Computed values

Q: What does r2SCAN+rVV10 give for the etch step *IrF + *F → IrF2(g) (the Ir is an adatom, and takes F from the terrace) on Ir(111) with 1.0×10¹⁴ F/cm² on its terrace (1.02 nm² slab cell) (remark: a structure isn't fully relaxed)?
A: The r(Ir-F) at the TS, bond formed is 2.01 Å, the Ir-F separation at the saddle point (bond broken in the reaction) is 2.83 Å and the lower bound on the barrier's imaginary frequency along the reaction coordinate at the transition state is 92 1/cm.